Computed values

According to r²SCAN+rVV10, K2PuBr6 [C2/m] has a local magnetic moment on Pu of 4.00 μ_B.